At the r²SCAN level, Co₂Al₅ (P6₃/mmc) shows a density of 4.47 g/cm³, an energy above competing phases of -17 meV/atom, a cohesive energy of 4.32 eV/atom and a states at Fermi level of 0.12 per eV per atom. Experiment gives it a density of 4.329 g/cm³ (X-ray). At the r2SCAN+rVV10 level, ordered Mg₀.₅Cd₀.₅Se (P-4m2) shows a density of 4.50 g/cm³, an energy above competing phases of 14 meV/atom and a cohesive energy of 3.22 eV/atom.